Computed values

Task: estimate the r2SCAN with the gap of HSE06, with independent particles result for CuMg2IrO6 (space group R3).
Answer: 248 nm k value of the film 0.77 and 248 nm refractive index (RI) of the film 1.54

Q: What does r2SCAN, of the electrons alone, at long wavelengths give for monoclinic ordered Hf0.5Zr0.5O2 (space group P21, monoclinic)?
A: The birefringence is 0.059 and the n is 2.207.

Task: estimate the DFT-r2SCAN result for the (111) surface of Fe13Si2 (space group P-1).
Answer: vacuum work function 4.38 eV

Task: estimate the DFT-r2SCAN result for the (02-21) facet of rhombohedral HgCdSeS (space group R3m, rhombohedral).
Answer: surface energy 0.39 J/m²